Simulation summary

We ran r²SCAN+rVV10 on NH3 adsorbed on bare tetragonal SrTiO3(001), TiO2-ended (coverage 0.83 per nm², intact) (remark: the real surface's reconstruction is left out) and found that its adsorption energy (negative if bound) is -1.23 eV. We ran r²SCAN+rVV10 with HSE06 band edges on a substitutional Ge impurity at the Se site (Ge_Se) in γ-indium monoselenide (R3m) (at the 3a Wyckoff position with 3 In nearest neighbours, average distance 2.65 Å) (remark: a charge may not be stable) and found that its transition level above valence band (-1/-2) is 1.10 eV and its transition level below conduction band (-1/-2) is 0.05 eV. When a free-standing 0.67 nm thick (112) film of TaAs (I41md) (6 atomic layers, unlike faces with the top one Ta-terminated, 300 K, current along [1-10]) is calculated with r2SCAN meta-GGA (remark: not checked against measurements; magnetic here, unlike the bulk, perhaps spuriously; functionals differ widely on its moments; very sensitive to the Fermi level), the ballistic conductance per width is 1.51 G₀/nm, the ballistic conductance per cross-sectional area is 0.174 ×10¹⁵ S/m², the ratio to the bulk's ballistic conductance per area is 3.97, the ratio to the bulk's conductivity (at the same constant relaxation time) is 1.60 and the share of the ballistic conductance in the majority spin channel is 38 %. We ran r²SCAN+rVV10 on an unsupported (0001) slab of corundum-type α-Al2O3 (space group R-3c) containing 8 cation layers (indices w.r.t. 4.8×4.8×13.0 Å cell, O swapped for 2 Cl on both sides, 1× per side per 20 Å²) (remark: the same calculation in HSE06 missed its lab check; the k-mesh can miss a band edge) and found that its ionisation energy (from the bulk band edge, mean of both faces) is 10.05 eV. When a ferroelectric o-phase (Pca21) Hf0.5Zr0.5O2 (001) layer between two grounded Ti-terminated TiN (111) contacts (8 cation planes thick, ordered alloy, rock-salt TiN strained to fit the film, abrupt single-domain model, polarization counted from cubic fluorite, with 1 O removed for each outermost cation at its top interface, polarized toward the top interface) is calculated with RPBE on r²SCAN+rVV10 geometries (remark: not checked against measurements; a band edge is near the Fermi level in r2SCAN+rVV10, so carriers may spill into the film), the out-of-plane electric field in the film (negative if it opposes the polarization) is -3.3 MV/cm. When the reaction Co(acac)3(g) + 2 SiH3Cl(g) → CoSi2(s) + 2 CH3CCH(g) + 3 CH2CO(g) + 3 CO(g) + 11/2 H2(g) + 2 HCl(g) (acac: acetylacetonate) is calculated with ωB97M-V with measured sublimation enthalpies and rev-vdW-DF2's formation energy of the solid (remark: this method missed its lab check), the reaction enthalpy at 298 K is 10.65 eV. When Sn on Si's site in Si2ON2 (Cmc21) is calculated with DD-RSH-CAM (remark: a charge may not be stable; the carriers may be the host's own; the host's gap may be too wide), the transition level above valence band (-2/-4) is 7.87 eV and the transition level below conduction band (-2/-4) is 0.24 eV. We ran r2SCAN meta-GGA on an O vacancy holding one H (charge +1) in a-InGaZnO (In:Ga:Zn = 5:1:6) (remark: not checked against measurements; a learned potential made the glass; without the cell's charged background, about 0.2 eV higher per unit of positive charge; with the core hole its sign may differ; some sites include a lasting rearrangement of the glass) and found that its initial-state O 1s binding-energy shift (averaged over the O within 4 Å of the defect, relative to the same atoms without it, mean over 12 sites) is 0.11 eV, its initial-state O 1s binding-energy shift (averaged over the O within 4 Å of the defect, relative to the same atoms without it, lowest of 12 sites) is 0.00 eV and its initial-state O 1s binding-energy shift (averaged over the O within 4 Å of the defect, relative to the same atoms without it, highest of 12 sites) is 0.20 eV. We ran HSE06 on r²SCAN geometries on Be-doped GaAs (F-43m, 6.25% of Ga sites substituted, 1.4×10²¹ cm⁻³) (periodic dopants in charge state q = 0, undoped lattice parameters from r2SCAN, w/o SOC) (remark: not checked against measurements) and found that its dopant scattering potential for holes (rms matrix element times cell volume, between states 0.78 Å⁻¹ apart and 0.29 eV from the band edge) is 13 eV Å³. When the dissociation step *CH3C(O)2CHC(CH3)O → *CH3C(CH)O + *CH3C(O)O on the (0001) facet of Co is calculated with rev-vdW-DF2 (remark: not checked against measurements), the reaction energy (each species adsorbed separately) is -0.65 eV. When the gas-phase reaction Ti(NMe2)4 + H2S → Ti(NMe2)3(SH) + HNMe2 is calculated with r²SCAN-D4//PBE0-D3(BJ) (remark: not checked against measurements; the barrier from the reactants' complex may be much higher), the activation enthalpy at 298 K (one step, from separated reactants) is -12.6 kJ/mol. We ran rev-vdW-DF2 on the reaction CHCHCHC* → C2H2* + CHC* on Al/Rh-terminated RhAl(110) (remark: not checked against measurements) and found that its reaction energy (each species adsorbed separately) is -0.07 eV. When Al on Ga's site next to interstitial O in beta-Ga2O3 (C2/m) (charge -1, spin 1/2, on the Ga site with 6 O at a mean 2.00 Å, about C1 symmetry, nucleus: O with 1 Al at 1.81 Å and 2 Ga at 1.88 to 1.93 Å, 2.12 Å from the atom with the most spin) is calculated with r²SCAN on HSE06 geometries (remark: this charge is never the stable one), the quadrupole coupling eQVzz/h of ¹⁷O is 2.66 MHz and the net spin on the atom (in its Voronoi cell) is 0.185 electrons. When the gas-phase dissociation AlCl(OEt)⁺ → AlCl + OEt⁺ (rearranged) is calculated with ωB97M-V//ωB97X-D3(BJ) (remark: not checked against measurements), the dissociation energy at 0 K is 1.78 eV. We ran transition-state theory on optB88-vdW//r²SCAN+rVV10 on the reaction [C4H9O3P]H* + MoCl5 → [C4H9O3P]MoCl4* + HCl at a full inhibitor layer of butylphosphonic acid (bound by BuPO3H2 + OH* → PC4H10O3* + H2O; 3.4 per nm²) on amorphous SiO2 with 4.1×10¹⁴ OH/cm² (lateral cell area 1.45 nm², under 10 Pa of gas) (remark: not checked against measurements; a chelated product may be lower; one patch of a glass that a learned potential made; the slab has a lower form; with estimated vibrations) and found that its Arrhenius activation energy of desorption of the gaseous product (400 °C) is 0.78 eV and its log10 of the rate constant of desorption of the gaseous product in s⁻¹ (400 °C) is 10.4. When the gas-phase ion-pair formation e⁻ + EtCOOH → CH3CH2CO⁺ + OH⁻ + e⁻ (parent molecule: propionic acid) is calculated with PBE0-D3(BJ)//ωB97X-D3(BJ) (remark: not checked against measurements), the thermochemical threshold energy at 0 K is 9.87 eV. We ran r2SCAN meta-GGA on Sn at the Cu(111)/bcc Ta(110) coincidence interface (substituting on the most compressed Cu site, one solute atom per 0.78 nm², matched at 14:10 surface cells, rotated by 10.2°, Ta strained by 3.1% and -2.7%) (remark: not checked against measurements; an idealized interface, with no sites tried inside the Ta) and found that its segregation energy from a substitutional site in bulk Cu (negative if bound) is 0.14 eV. We ran CCSD(T)//ωB97X-D3(BJ) on the gas-phase dissociative ionization e⁻ + Te(SH) → Te + SH⁺ + 2 e⁻ (remark: not checked against measurements) and found that its thermochemical threshold energy at 0 K is 12.53 eV. When the reaction O-[C5H13O2Si]* + Hf(NMe2)4 → O-Hf(NMe2)3* + [C5H13O2Si]NMe2 (Hf(NMe2)4 = tetrakis(dimethylamido)hafnium) at a full inhibitor layer of trimethoxy(propyl)silane (bound by Si(nPr)(OMe)3 + H* → SiC5H13O2* + CH4O; 1.6 per nm²), less one molecule per cell, on amorphous Ta2O5 with 4.7 OH per nm² (1.27 nm² cell) is calculated with optB88-vdW//r²SCAN+rVV10 (remark: not checked against measurements; from a constrained structure, not a true saddle; one patch of a glass that a learned potential made; other bonds change too; the slab has a lower form), the transition-state energy (relative to the separated reactants) is 0.31 eV. We ran r²SCAN+rVV10 on Si-doped o-HfO2 (Pca2₁) at 6.25% of the cation sites, with the dopants layered in successive adjacent cation planes perpendicular to b (unstressed, Hf30Si2O64 simulation cell, uniform polarization switching through a tetragonal intermediate structure) and found that its volume per cation site (at the transition state) is 33.06 Å³ and its theoretical band gap (at the transition state) is 5.0 eV. When polar o-phase ZrO2 (Pca2_1) doped with Al on 6.25% of cation sites, with 1.56% of the O sites vacant for charge compensation and a further 1.56% vacant uncompensated (σ = 0, Zr30Al2O62 SQS (one configuration), lowest path found for P reversal of 32 f.u., no constraint on the path) is calculated with r²SCAN+rVV10 (remark: not checked against measurements; the saddle is unconfirmed; a path that begins at a vacancy wasn't tried), the switching barrier is 65.6 meV per formula unit. When dissociative electron ionisation of an isolated TaO2F molecule into TaOF⁺, atomic oxygen and 2 outgoing electrons is calculated with CCSD(T)//ωB97X-D3(BJ) (remark: not checked against measurements), the thermochemical threshold energy at 0 K is 14.94 eV. When a single W adatom on Ru(0001) with Sn in a quarter of its top layer is calculated with DFT (PBEsol) (remark: the added element's arrangement is assumed), the energy change on exchange with a surface atom is -2.273 eV. We ran r2SCAN meta-GGA on Sc,Mo-codoped polar orthorhombic ZrO2 (Pca2₁) with 6.25% Sc and 3.12% Mo on the cation sites (relaxed lattice parameters and positions (zero stress), one Zr29Sc2MoO64 SQS, no configurational averaging) (remark: not checked against measurements) and found that its Hill bulk modulus is 175 GPa and its Hill shear modulus is 100 GPa.